First-principles data

Within HSE06 on r²SCAN geometries, an O atom (bonded to 1 In, 1 Ga and 1 Zn at 1.87 to 2.09 Å) in a-InGaZnO₄ (low density, 4.75 g/cc) (melt-quench model no. 2, without defects) (remark: such values missed their lab check; a learned potential made the glass) is found to have a nuclear quadrupole coupling constant C_Q of ¹⁷O of 5.25 MHz.